{"compound": "Gd8CoAl7O24", "space_group": "P-1", "system": "(1-10) surface", "method": "DFT-r2SCAN", "E_surf [J/m2]": 1.7}
{"compound": "triclinic Zn15SnSi8O32", "space_group": "#1", "system": "(121) surface", "method": "DFT-r2SCAN", "E_surf [J/m2]": 0.7}
{"compound": "Ca3Al3SbSi2O14", "space_group": "P321", "system": "(20-21) surface", "method": "DFT-r2SCAN", "remark": "may be polar", "E_surf [J/m2]": 1.5}
{"compound": "Ta3Ga2N", "space_group": "P4132", "system": "(310) surface", "method": "DFT-r2SCAN", "E_surf [J/m2]": 2.1}
{"compound": "In4BiTe2", "space_group": "I41/amd", "system": "(332) surface", "method": "r2SCAN+rVV10", "E_surf [J/m2]": 0.4}
{"compound": "cubic Ca2Ta2O7 (calcium pyrotantalate)", "space_group": "#227", "system": "(100) surface", "method": "DFT-r2SCAN", "E_surf [J/m2]": 1.7}
{"compound": "tetragonal Ta4W3", "space_group": "#139", "system": "(105) surface", "method": "DFT-r2SCAN", "E_surf [J/m2]": 3.2}
{"compound": "monoclinic LiSr2Fe2N3", "space_group": "#15", "system": "(111) surface", "method": "DFT-r2SCAN", "remark": "may be polar", "E_surf [J/m2]": 0.8}